| Formula | Space group | System | Theory | Result |
|---|---|---|---|---|
| RbNaTa2O6 | Fm-3m | metal: Na | a search for the voltage window (r²SCAN), in part estimated by learned potentials | oxidation limit against Na 3.38 V; capacity for Na of the first step of oxidation 32 mAh/g |
| cesium sulfate (Cs₂SO₄) | P6₃mc | - | HSE06 | theoretical least direct gap 7.06 eV |
| intermetallic Li₂TiAg₃ | P4/nmm | - | r2SCAN | density 6.17 g/cm³; cohesive energy 2.82 eV/atom; states at Fermi level 0.352 per eV per atom |
| ordered CuI₀.₅Br₀.₅ | P4/nmm | - | r²SCAN+rVV10 | magnetic moment 0.00 μB per atom |
| Mg₃B₂O₂ | R-3m | - | PBE | density 3.09 g/cm³; energy above competing phases 53 meV/atom; cohesive energy 4.86 eV/atom; states at Fermi level 0.11 per eV per atom |
| Sc₆NiSbTe | P-6 | - | PBE | largest atomic moment 0.12 μB; magnetisation 0.08 T; size of the spin polarisation at Fermi level 3 %; lead of parallel spins over the best other order 2 meV per magnetic atom |
| HfVAl | Cmcm | - | PBE | formation energy -0.28 eV per atom |
| lithium strontium tantalum oxide (Li₃SrTaO₅) | P-1 | - | r2SCAN | theoretical least direct gap 4.85 eV |